Calculated properties

Task: estimate the r²SCAN result for Fe6CoRh5 in Immm, #71.
Answer: electrons per atom (filled shells, Fe 3d) 6.5, band centre from the Fermi level (filled shells, Fe 3d) -3.97 eV, electrons per atom (filled shells, Co 3d) 7.8, band centre from the Fermi level (filled shells, Co 3d) -3.01 eV, electrons per atom (filled shells, Rh 4d) 8.4 and band centre from the Fermi level (filled shells, Rh 4d) -3.41 eV

Task: estimate the r²SCAN+rVV10 result for Cs2MgI2Br2 in I4/mmm, #139.
Answer: electrons per atom (filled shells, Cs 5p) 6.0, band centre from the valence band top (filled shells, Cs 5p) -7.39 eV, electrons per atom (filled shells, I 5p) 5.7, band centre from the valence band top (filled shells, I 5p) -1.34 eV, electrons per atom (filled shells, Br 4p) 5.8 and band centre from the valence band top (filled shells, Br 4p) -1.48 eV